crystal & symmetry & case & functional & result \\
\hline
CuGa₂Te₄ & No. 111 & - & r2SCAN+rVV10 & reflectance at a wavelength of 450 nm 32 %; reflectance at a wavelength of 550 nm 28 %; reflectance at a wavelength of 633 nm 22 %; reflectance at a wavelength of 650 nm 22 % \\
Ca3Cr2O8 & C2 & - & r2SCAN+U & volume per atom 12.5 Å³ per atom \\
MnInBrCl₂ & No. 11 & - & r2SCAN+U+rVV10 & net spin moment 0.00 μ_B/atom \\
Ag₂VO₂(PO₄) & No. 12 & - & r2SCAN shifted to the HSE06 gap & refractive index for 589 nm light polarised parallel to the b-axis 2.11; refractive index for 589 nm light polarised parallel to the c-axis 2.15; refractive index along the a axis at 589 nm 2.34 \\
La₁₁Pd₄Ge₆ & No. 12 & - & r2SCAN meta-GGA & partial DOS of La 5d states at EF per eV and La atom 0.73; partial DOS of La 4f states at EF per eV and La atom 0.058; partial DOS of Pd 4d states at EF per eV and Pd atom 0.10; partial DOS of Ge 4s states at EF per eV and Ge atom 0.007; partial DOS of Ge 4p states at EF per eV and Ge atom 0.17 \\
Rb₂SrNpO₄ & No. 10 & - & r2SCAN+U & Bader partial charge averaged over Rb sites 0.81 e; Bader partial charge averaged over Sr sites 1.56 e; Bader partial charge averaged over Np sites 2.40 e; Bader partial charge averaged over O sites -1.39 e \\
Ti₆FeP₂ & No. 189 & - & r2SCAN meta-GGA & partial DOS of Ti 3d states at EF per eV and Ti atom 0.70; partial DOS of Fe 3d states at EF per eV and Fe atom 1.01; partial DOS of P 3p states at EF per eV and P atom 0.043 \\
Ba₂Au₃Sn & No. 44 & - & r2SCAN meta-GGA & L* (CIELAB colour) 73; CIE a* 1; CIELAB b* (+ yellow, − blue) -2; chroma C* 2 \\
Hf₄Pd₁₅Al & No. 123 & - & r2SCAN meta-GGA & avg. Im ε_inter for λ from 800 to 2500 nm 15 \\
PbZnP₂O₇ & No. 14 & - & HSE06 hybrid DFT & calculated E_gap 5.84 eV \\
Cu₅SnAs & No. 123 & Sn-119 Mossbauer data & r2SCAN meta-GGA & Sn IS vs. CaSnO₃ or SnO₂ 1.59 mm/s; quadrupolar splitting for Sn 0.84 mm/s; principal EFG component Vzz at the Sn site -10.1 ×10²¹ V/m²; asymmetry parameter of the electric field gradient at Sn 0.00 \\
C₇H₁₀N₂O₂ & No. 2 & - & r2SCAN + SOC & spin splitting ΔEVB 0.00 meV; valence-band spin-splitting strength αv 0.00 eV Å; magnitude of the conduction-band spin splitting 0.00 meV; SOC-induced spin-splitting parameter α (conduction band) 0.00 eV Å \\
YTiSi₂O₇ & No. 5 & - & r2SCAN+U & me* 30.00 m0 \\
CaNi2Ga3 & Cmcm & - & r2SCAN meta-GGA & formation energy from the elements -0.51 eV atom⁻¹ \\
Na₃Sr₂SbO₆ & No. 12 & - & HSE06 hybrid DFT & calculated E_gap 4.02 eV \\
BaRh3Cu2 & P6/mmm & - & r2SCAN meta-GGA & ρλ along the worst axis 23.1 ×10⁻¹⁶ Ω m² \\